r2SCAN+rVV10 on rescaled r2SCAN geometries predicts that nitrogen trapped by the tungsten vacancy in trigonal ditungsten carbide (W₂C) (P3̄1m) (N next to 5 W and 2 C, including the vacancy's formation, N taken from N2 gas, removed W referred to the pure element) (remark: not checked against measurements) has a solution energy (without zero-point energy) of 1.37 eV and a solution energy (with zero-point energy from r2SCAN) of 1.40 eV.